First-principles data

orthorhombic MoI$_2$F$_6$ (Fmm2) by optB86b-vdW -> formation energy -2.01 eV/atom